We ran HSE on ZnAlBS$_4$ [No. 82] and found that its computed energy gap is 4.1 eV.